r2SCAN run on CoC2N4H2 (space group Pnnm) finished: formation enthalpy = 0.06 eV per atom
r2SCAN run on Ca₂Ni₃RhSb₄ (space group P4̄m2) finished: per-atom electron population of the occupied Sb(5p) states = 3.8, occupied Sb 5p band centre relative to E_F = -3.77 eV
HSE06 run on Li₆NiO₄ (space group Pmmn) finished: theoretical E_g (direct) = 3.99 eV
HSE06 run on Ba₃CaTi₂O₈ (space group P3̄m1) finished: theoretical E_g (direct) = 5.95 eV, theoretical E_gap with SO coupling = 5.93 eV